compound & space group & system & functional & remark & result \\
\hline
InAl$_{4}$P$_{3}$As$_{2}$ & Imm2, no. 44 & - & HSE06 & - & volume 22.4 Å³ per atom \\
CoPt$_{5}$ & Amm2, no. 38 & Ni$_{Pt}$ center (site 3 of 5), 1 in every 30 substituted & PBEsol & - & substitution energy -0.23 eV \\
Cs2LiBiCl6 & Fm-3m & - & LMBJ & - & calculated widest gap near the Fermi level 4.586 eV; calculated gap between filled and empty levels 4.586 eV \\
Ga3Al2As4Sb & Cm & (010) surface, 4.1 Å film & PET-OMAD-S (machine-learned potential) & - & surface energy 0.57 J/m² \\
(100)-oriented Ti$_{3}$PdAl$_{2}$ surface & Cmmm, no. 65 & 9.5 Å thin film & PBEsol & - & surface energy 2.02 J/m² \\
Nb$_{2}$Cr$_{3}$C$_{2}$ & C2/m, no. 12 & - & PET-OMat-S (machine-learned potential) & - & bulk modulus 271 GPa \\
Hf$_{3}$C$_{2}$Si & P6$_{3}$/mmc, no. 194 & - & vdW-DF3-opt2 & doubtful: it includes the strain energy of another functional's geometry & formation energy -0.95 eV per atom \\
B2 uranium antimonide & - & Bi$_{Sb}$ center, 1 in every 16 substituted & PBEsol & - & density of states within about 0.4 eV of the Fermi level 2.489 states/eV per atom; spin polarisation near the Fermi level 77.38 %; net spin moment of the cell 44.92 μB; largest spin moment on one atom 2.360 μB \\
(11$\bar{2}$0)-oriented La$_{2}$Pd$_{2}$SiAs surface & P$\bar{6}$m2, no. 187 & 6.4 Å thin film & r2SCAN & - & density of states within about 0.2 eV of the Fermi level 0.754 states/eV per atom \\
In$_{5}$Se$_{6}$ & C2/m, no. 12 & Cd$_{In}$ center (site 2 of 3), 1 in every 15 substituted & r2SCAN & - & substitution energy -0.16 eV \\
(11$\bar{2}$0)-oriented Sc$_{2}$Pd$_{3}$Sn$_{2}$ surface & R3m, no. 160 & 9.1 Å thin film & r2SCAN+SOC & - & work function 3.98 eV \\
Y6GeTe3Se2 & C2/m & - & BEEF-vdW & - & density of states within about 0.4 eV of the Fermi level 0.424 states/eV per atom \\